Cd₂BeS₂Se (P3m1, no. 156) by GW (G0W0 from PBE) => calculated smallest direct gap 1.647 eV